Cs2CoPdF6 [#123] by r2SCAN+U => density 5.68 g/cm³, energy above competing phases 18 meV/atom
PdSe6Br2 [#2] by r2SCAN+rVV10 => density 5.11 g/cm³, energy above competing phases 4 meV/atom, cohesive energy 2.79 eV/atom
WMoH2Br4 [#12] by r2SCAN+U => density 4.84 g/cm³, energy above competing phases 179 meV/atom
UAsN [#129] by r2SCAN+rVV10 => density 11.17 g/cm³, energy above competing phases 182 meV/atom, cohesive energy 5.75 eV/atom, states at Fermi level 0.74 per eV per atom
Sm7Hg6Si2 [#10] by r²SCAN => density 10.00 g/cm³, energy above competing phases 57 meV/atom, states at Fermi level 0.78 per eV per atom
K4MnMo3O12 [#1] by r2SCAN+U => density 3.24 g/cm³, energy above competing phases 29 meV/atom
SrRhPdHg [#160] by r²SCAN => density 10.00 g/cm³, energy above competing phases 31 meV/atom, cohesive energy 3.38 eV/atom, states at Fermi level 0.33 per eV per atom
Na2AgI4 [#8] by r2SCAN+rVV10 => density 4.55 g/cm³, energy above competing phases 25 meV/atom, cohesive energy 2.50 eV/atom